Calculated properties

Task: estimate the LDA on r2SCAN+rVV10 geometries result for a free-standing (001) film of 4 cation layers cut from α-PbO2-type (Pbcn) SnO2 (indexed on a 4.7 × 5.7 × 5.2 Å cell, bare) (remark: not checked against measurements; it may have no barrier to the lower form; only metastable).
Answer: magnitude of the difference between its faces' vacuum levels 0.00 eV

Task: estimate the PBEsol on r2SCAN+rVV10 geometries result for an unsupported 6-cation-layer ZrO2 (001) slab cleaved from the antipolar Pbca phase (reference cell for hkl: 10.1 × 5.3 × 5.1 Å, adsorbate loading per face: 2 HF per 53 Å²) (remark: not checked against measurements; sensitive to the arrangement of H).
Answer: magnitude of the difference between its faces' vacuum levels 0.00 eV

Task: estimate the r2SCAN+rVV10 result for a slab model of the orthorhombic Pbcn Hf0.5Zr0.5O2 (011) surface (free-standing, 8 cation layers) (indexed with a = 4.9 Å, b = 5.7 Å, c = 5.2 Å, alternating Hf/Zr layers, coverage of 2 H2O per 38 Å² surface cell on each side) (remark: not checked against measurements; it may have no barrier to the lower form; sensitive to the arrangement of H; only metastable).
Answer: magnitude of the difference between its faces' vacuum levels 0.12 eV and change in ionisation energy from the bare film (from the bulk band edge, mean of both faces) -0.58 eV

Task: estimate the r2SCAN on r2SCAN+rVV10 geometries result for a free-standing rutile (P42/mnm) TiO2(001) slab with 10 cation layers (2×2 surface unit cell, area 84 Å², HF adsorbed on both sides, 4 on each) (remark: not checked against measurements; sensitive to the arrangement of H).
Answer: magnitude of the difference between its faces' vacuum levels 0.01 eV